ordered GaP$_{0.2}$As$_{0.8}$ (space group I$\bar{4}$) (biaxially strained by +1.5% in the (001) plane) was studied in GFN1-xTB (tight binding), where its volume per atom equals 24.0 Å3/atom.

In5GaSb6 (space group P-4m2) was studied in PBEsol, where its volume per atom equals 33.7 Å3/atom.